Computed values

With GGA-PBE, we obtain for the (100) surface of FeYAsS in P4/nmm (4.4 Å film) an electron affinity χ of 5.01 eV. Calculations on a sheet of Ga2SeS in R3m (1 layer) with HSE06@PBE (remark: doubtful) yield an electron affinity χ of 3.43 eV. With HSE06@PBE, we obtain for a sheet of MoSSe in P63mc (3 layers) (remark: doubtful) an electron affinity χ of 3.24 eV. With GGA-PBE, we obtain for a film with its surfaces parallel to the (001) planes of ZrTiO4 (~8 Å slab cut parallel to the {001} planes of the tetragonal parent structure) an electron affinity χ of 3.75 eV. Calculations on a two-dimensional crystal of PbI2 with GGA-PBEsol yield an electron affinity χ of 3.74 eV. Calculations on the (110) facet of chalcopyrite CuAlSe2 (10.0 Å thin film) with DFT-LDA yield an electron affinity χ of 4.39 eV. With r²SCAN, we obtain for the (010) facet of In3AlGaN2Sb3 in Cm (8.0 Å thin film) an electron affinity χ of 4.21 eV. Calculations on the (11-20) facet of LaAgO2 in P6_3/mmc (5.8 Å thin film) with PBE+D3(BJ) yield an electron affinity χ of 1.47 eV.